DFT results

* bare W(110), reaction 2 SiC4H11O3* → SiC4H10O3* + C4H10 + SiH2O3* at a full inhibitor layer of butyltrihydroxysilane (bound by Si(nBu)(OH)3 → SiC4H11O3* + ½ H2; 5.4 per nm²), 1.48 nm² cell: transition-state theory on rev-vdW-DF2//r²SCAN+rVV10 (remark: r2SCAN+rVV10 missed its lab check on layers' densities and losses; other bonds change too; the products may lie far above their lowest places) log10(k_rev/s⁻¹) at 250 °C -10.4